We ran PET-OMAD-S (machine-learned potential) on CaY2Cu (P4/mmm, no. 123) and found that its elastic stiffness c44 is 23.26 GPa, its Poisson's ratio (Hill) is 0.261, its longitudinal sound velocity v_l (polycrystalline) is 4.012 km s⁻¹, its transverse elastic wave velocity in the polycrystal is 2.280 km s⁻¹ and its Debye temperature from elastic constants is 250.3 K. We ran PET-OMat-S (machine-learned potential) on CoPtCu (I4mm, no. 107) and found that its elastic stiffness c44 is 108.7 GPa, its Poisson's ratio (Hill) is 0.301, its longitudinal sound velocity v_l (polycrystalline) is 4.626 km s⁻¹, its transverse elastic wave velocity in the polycrystal is 2.466 km s⁻¹ and its Debye temperature from elastic constants is 349.3 K. When Ba2CaRuO6 (Fm-3m, no. 225) is calculated with PBEsol (remark: not the ground state), the elastic stiffness c44 is 47.10 GPa, the largest atomic spin magnetic moment is 0.991 Bohr magnetons, the Poisson's ratio (Hill) is 0.288, the longitudinal sound velocity v_l (polycrystalline) is 5.812 km s⁻¹, the transverse elastic wave velocity in the polycrystal is 3.172 km s⁻¹ and the Debye temperature from elastic constants is 435.0 K. When TaMoFe4 (P-3m1, no. 164) is calculated with PET-OMat-S (machine-learned potential), the elastic stiffness c44 is 77.34 GPa, the Poisson's ratio (Hill) is 0.270, the longitudinal sound velocity v_l (polycrystalline) is 4.938 km s⁻¹, the transverse elastic wave velocity in the polycrystal is 2.772 km s⁻¹ and the Debye temperature from elastic constants is 395.0 K. We ran PET-OMat-S (machine-learned potential) on PdCu4 (C2/m) and found that its elastic stiffness c44 is 71.76 GPa, its Poisson's ratio (Hill) is 0.357, its longitudinal sound velocity v_l (polycrystalline) is 4.717 km s⁻¹, its transverse elastic wave velocity in the polycrystal is 2.222 km s⁻¹ and its Debye temperature from elastic constants is 320.1 K. We ran PET-OMat-S (machine-learned potential) on CrFe2Ni5 (I4/mmm, no. 139) and found that its elastic stiffness c44 is 129.7 GPa, its Poisson's ratio (Hill) is 0.272, its longitudinal sound velocity v_l (polycrystalline) is 5.896 km s⁻¹, its transverse elastic wave velocity in the polycrystal is 3.302 km s⁻¹ and its Debye temperature from elastic constants is 489.3 K. When ordered LaCuGe0.5Sn0.5 (P-6m2, no. 187) is calculated with PBEsol, the elastic stiffness c44 is 48.95 GPa, the Poisson's ratio (Hill) is 0.262, the longitudinal sound velocity v_l (polycrystalline) is 4.359 km s⁻¹, the transverse elastic wave velocity in the polycrystal is 2.474 km s⁻¹ and the Debye temperature from elastic constants is 289.3 K. We ran PET-OMat-S (machine-learned potential) on Y6FeSn2 (P-62m, no. 189) and found that its elastic stiffness c44 is 33.53 GPa, its Poisson's ratio (Hill) is 0.293, its longitudinal sound velocity v_l (polycrystalline) is 3.886 km s⁻¹, its transverse elastic wave velocity in the polycrystal is 2.101 km s⁻¹ and its Debye temperature from elastic constants is 231.4 K. We ran GFN1-xTB (tight binding) on 2H-carborundum and found that its elastic stiffness c44 is 107.4 GPa, its Poisson's ratio (Hill) is 0.231, its longitudinal sound velocity v_l (polycrystalline) is 11.37 km s⁻¹, its transverse elastic wave velocity in the polycrystal is 6.721 km s⁻¹ and its Debye temperature from elastic constants is 987.4 K. Experimentally, SiC (3C, F-43m) has a Debye temperature of 1200 K (quoted as acoustic-phonon Debye temperature, approximate). Experimentally, SiC (phase not stated) has a Poisson's ratio of 0.14 (ceramic grade SiC-3), a longitudinal speed of sound of 13.06 km/s (approximate) and a transverse speed of sound of 7.74 km/s (ceramic, SiC-B grade, density 3.23 g/cm3). When Pd3Sn4 (R-3m) is calculated with SevenNet-0 (machine-learned potential), the elastic stiffness c44 is 17.08 GPa, the Poisson's ratio (Hill) is 0.429, the longitudinal sound velocity v_l (polycrystalline) is 3.411 km s⁻¹, the transverse elastic wave velocity in the polycrystal is 1.200 km s⁻¹ and the Debye temperature from elastic constants is 145.3 K. When RuCoAl2 (Cmmm, no. 65) is calculated with PET-OMat-S (machine-learned potential), the elastic stiffness c44 is 120.9 GPa, the Poisson's ratio (Hill) is 0.262, the longitudinal sound velocity v_l (polycrystalline) is 6.715 km s⁻¹, the transverse elastic wave velocity in the polycrystal is 3.813 km s⁻¹ and the Debye temperature from elastic constants is 541.6 K. We ran PBEsol on KHgTlTe (F-43m, no. 216) and found that its elastic stiffness c44 is 3.77 GPa, its Poisson's ratio (Hill) is 0.406, its longitudinal sound velocity v_l (polycrystalline) is 1.976 km s⁻¹, its transverse elastic wave velocity in the polycrystal is 0.784 km s⁻¹ and its Debye temperature from elastic constants is 83.43 K. When PtPd2In (P4/mmm) is calculated with PET-OMat-S (machine-learned potential), the elastic stiffness c44 is 68.03 GPa and the Poisson's ratio (Hill) is 0.373. When K2MgSnS4 (I-42m) is calculated with MACE-MPA-0 (machine-learned potential), the elastic stiffness c44 is 9.12 GPa, the highest phonon frequency at q = 0 for the cell used in the calculation is 341.8 cm⁻¹, the Poisson's ratio (Hill) is 0.268, the longitudinal sound velocity v_l (polycrystalline) is 4.011 km s⁻¹, the transverse elastic wave velocity in the polycrystal is 2.257 km s⁻¹ and the Debye temperature from elastic constants is 251.6 K. When La2Pt2Mg (P4/mbm, no. 127) is calculated with PET-OMAD-S (machine-learned potential), the elastic stiffness c44 is 25.29 GPa, the highest phonon frequency at q = 0 for the cell used in the calculation is 187.2 cm⁻¹, the Poisson's ratio (Hill) is 0.399, the longitudinal sound velocity v_l (polycrystalline) is 3.148 km s⁻¹, the transverse elastic wave velocity in the polycrystal is 1.292 km s⁻¹ and the Debye temperature from elastic constants is 150.6 K. When Co3Pd2 (P-6m2, no. 187) is calculated with EAM (force field), the elastic stiffness c44 is 50.71 GPa and the Poisson's ratio (Hill) is 0.356. When Rb2NaAs (P63/mmc, no. 194) is calculated with MACE-MPA-0 (machine-learned potential), the elastic stiffness c44 is 8.30 GPa, the Poisson's ratio (Hill) is 0.239, the longitudinal sound velocity v_l (polycrystalline) is 2.658 km s⁻¹, the transverse elastic wave velocity in the polycrystal is 1.557 km s⁻¹ and the Debye temperature from elastic constants is 153.8 K. We ran PET-OMAD-S (machine-learned potential) on BeZn2SeTe2 (P3m1, no. 156) and found that its elastic stiffness c44 is 24.60 GPa, its Poisson's ratio (Hill) is 0.279, its longitudinal sound velocity v_l (polycrystalline) is 4.146 km s⁻¹, its transverse elastic wave velocity in the polycrystal is 2.295 km s⁻¹ and its Debye temperature from elastic constants is 263.4 K. We ran PET-OMAD-S (machine-learned potential) on Zn6Se5Te (P31m, no. 157) and found that its elastic stiffness c44 is 22.33 GPa, its Poisson's ratio (Hill) is 0.305, its longitudinal sound velocity v_l (polycrystalline) is 4.168 km s⁻¹, its transverse elastic wave velocity in the polycrystal is 2.205 km s⁻¹ and its Debye temperature from elastic constants is 257.1 K. We ran MACE-MPA-0 (machine-learned potential) on RhCoNiAl3 (P4mm, no. 99) and found that its elastic stiffness c44 is 117.0 GPa, its Poisson's ratio (Hill) is 0.283, its longitudinal sound velocity v_l (polycrystalline) is 6.805 km s⁻¹, its transverse elastic wave velocity in the polycrystal is 3.741 km s⁻¹ and its Debye temperature from elastic constants is 536.7 K. We ran PET-MAD-S 1.6 (machine-learned potential) on In2Ga2BAs5 (R3m, no. 160) and found that its elastic stiffness c44 is 33.30 GPa, its Poisson's ratio (Hill) is 0.274, its Vickers hardness predicted by an empirical model is 5.186 GPa, its longitudinal sound velocity v_l (polycrystalline) is 4.516 km s⁻¹, its transverse elastic wave velocity in the polycrystal is 2.518 km s⁻¹ and its Debye temperature from elastic constants is 292.9 K. When VPd5Cu4 (P4/mmm, no. 123) is calculated with PBEsol, the elastic stiffness c44 is 111.8 GPa and the largest atomic spin magnetic moment is 1.144 Bohr magnetons. When NaLiMnI4 (I-4, no. 82) is calculated with PBE0-1/3, the elastic stiffness c44 is 3.94 GPa, the largest atomic spin magnetic moment is 4.684 Bohr magnetons, the Poisson's ratio (Hill) is 0.332, the longitudinal sound velocity v_l (polycrystalline) is 1.729 km s⁻¹, the transverse elastic wave velocity in the polycrystal is 0.868 km s⁻¹ and the Debye temperature from elastic constants is 83.18 K. We ran MACE-MPA-0 (machine-learned potential) on Ta8Cr (I4/mmm, no. 139) and found that its elastic stiffness c44 is 48.65 GPa, its Poisson's ratio (Hill) is 0.383, its longitudinal sound velocity v_l (polycrystalline) is 4.210 km s⁻¹, its transverse elastic wave velocity in the polycrystal is 1.836 km s⁻¹ and its Debye temperature from elastic constants is 238.0 K. We ran PET-MAD-S 1.6 (machine-learned potential) on CaCu2Ge (P63/mmc, no. 194) and found that its elastic stiffness c44 is 19.31 GPa, its Poisson's ratio (Hill) is 0.250, its longitudinal sound velocity v_l (polycrystalline) is 4.605 km s⁻¹, its transverse elastic wave velocity in the polycrystal is 2.660 km s⁻¹ and its Debye temperature from elastic constants is 332.6 K. When tetragonal germanium disulphide (I-42d, no. 122) is calculated with PBEsol, the elastic stiffness c44 is 25.19 GPa, the Poisson's ratio (Hill) is 0.232, the longitudinal sound velocity v_l (polycrystalline) is 3.502 km s⁻¹, the transverse elastic wave velocity in the polycrystal is 2.069 km s⁻¹ and the Debye temperature from elastic constants is 238.6 K. Experiment gives GeS2 (amorphous) a Debye temperature of 170 K (low-temperature limit). We ran PET-OMat-S (machine-learned potential) on Pt2AuZn3 (P4/mmm, no. 123) and found that its elastic stiffness c44 is 47.51 GPa, its Poisson's ratio (Hill) is 0.366, its longitudinal sound velocity v_l (polycrystalline) is 3.742 km s⁻¹, its transverse elastic wave velocity in the polycrystal is 1.722 km s⁻¹ and its Debye temperature from elastic constants is 233.3 K. We ran PET-OMAD-S (machine-learned potential) on Pt2AuCuPd4 (I4/mmm, no. 139) and found that its elastic stiffness c44 is 87.41 GPa, its highest phonon frequency at q = 0 for the cell used in the calculation is 232.9 cm⁻¹, its energy of mixing ΔE_mix (reference states: Pt2AuCu5 and Pt2AuPd5, both in space group I4/mmm) is -1.409 meV atom⁻¹, its Poisson's ratio (Hill) is 0.381, its longitudinal sound velocity v_l (polycrystalline) is 4.284 km s⁻¹ and its transverse elastic wave velocity in the polycrystal is 1.881 km s⁻¹. When HfTi2MoN4 (P-3m1) is calculated with PET-OMAD-S (machine-learned potential), the elastic stiffness c44 is 169.7 GPa, the Poisson's ratio (Hill) is 0.255, the longitudinal sound velocity v_l (polycrystalline) is 7.482 km s⁻¹, the transverse elastic wave velocity in the polycrystal is 4.291 km s⁻¹ and the Debye temperature from elastic constants is 655.6 K. When In4AlN2As3 (R3m, no. 160) is calculated with PET-OMat-S (machine-learned potential), the elastic stiffness c44 is 22.33 GPa, the Poisson's ratio (Hill) is 0.325, the Vickers hardness predicted by an empirical model is 3.945 GPa, the longitudinal sound velocity v_l (polycrystalline) is 4.293 km s⁻¹, the transverse elastic wave velocity in the polycrystal is 2.188 km s⁻¹ and the Debye temperature from elastic constants is 258.6 K. We ran SevenNet-l3i5 (machine-learned potential) on ordered Ta0.8Nb0.2C (I4/m, no. 87) and found that its elastic stiffness c44 is 115.2 GPa, its Poisson's ratio (Hill) is 0.287, its longitudinal sound velocity v_l (polycrystalline) is 6.429 km s⁻¹, its transverse elastic wave velocity in the polycrystal is 3.513 km s⁻¹ and its Debye temperature from elastic constants is 519.9 K. When CrTiCN (P4mm, no. 99) is calculated with r²SCAN (remark: doubtful), the elastic stiffness c44 is 163.8 GPa, the Poisson's ratio (Hill) is 0.213, the longitudinal sound velocity v_l (polycrystalline) is 9.448 km s⁻¹, the transverse elastic wave velocity in the polycrystal is 5.707 km s⁻¹ and the Debye temperature from elastic constants is 889.9 K.